DFT results

Calculations on the (11-20) surface of Al5P3As2 (space group R3m) (7.9 Å film) with DFT (PBEsol) yield an avg. NN distance rNN of 2.367 Å, an extent of the slab's atomic coordinates along the surface normal of 6.600 Å and a shortest interatomic distance of 2.325 Å. With DFT (PBEsol), we obtain for a film, in (111) orientation, of ScIn3 (thickness of about 13 Å, with substitution of the outermost In by Al) an avg. NN distance rNN of 3.048 Å, a thickness between the outermost atoms of 10.21 Å and a separation between a replacement atom and the closest atom in the rest of the thin film of 3.054 Å.